Simulation summary

Cs2RbKCd4P4 [C2/m, #12]
functional: HSE06
calculated smallest direct gap: 1.006 eV

Sr2Ag2MgO2Se2 [I4/mmm]
functional: r2SCAN
atomic volume: 18.5 Å^3/atom

CoSb2-type iridium pernitride
functional: HSE12
calculated band-gap energy: 1.29 eV

C4N5O3 [P-1, #2], at a pressure of 4.5 GPa
functional: LDA
atomic volume: 9.5 Å^3/atom

Pt5Ni3 [P4/mmm, #123], AFM stacking of FM (110) layers
functional: PBEsol
mass density: 17.96 g/cm³
average nearest-neighbor distance ⟨dNN⟩: 2.585 Å

Hg3Pb2S2Te3 [Cm]
functional: HSE06
remark: doubtful: it includes the strain energy of another functional's geometry
formation energy per atom: -0.26 eV per atom

HfCoSi [Pnma, #62]
functional: r2SCAN
first-shell Hf bond distance (max.): 3.335 Å

Sc4AsTe4 [I4/m, #87]
functional: PET-OMat-S (machine-learned potential)
formation energy per atom: -1.19 eV per atom

chalcopyrite magnesium silicon phosphide [I-42d, #122], -4.5% strain applied along the [110] axis
functional: B1WC
calculated band-gap energy: 2.16 eV
expt.: unstrained MgSiP2 (chalcopyrite, I-42d): band gap 2.03 eV (298 K, pseudodirect, E perpendicular to c, photoconductivity)

ruthenium dioxide [P42/mnm, #136], strained +4.5% in shear between [100] and [001]
functional: PBEsol
electronic density of states near the Fermi level (within about 0.2 eV): 0.589 states/eV per atom
strain energy Es: 7.489 meV/atom
tangential stress: 5.190 GPa

MnRu5Ga4 [P4/mmm, #123]
functional: BEEF-vdW
formation energy per atom: -0.25 eV per atom

InYTe2 [Cccm, #66]
functional: MACE-MPA-0 (machine-learned potential)
formation energy per atom: -0.82 eV per atom